Simulation summary

Formula	Functional	Remark	Energy of dissociation at 0 K [eV]
gas-phase dissociation BMe3(NHMe2)⁺ → BMe3⁺ + HNMe2	ωB97M-V//ωB97X-D3(BJ)	not checked against measurements	2.33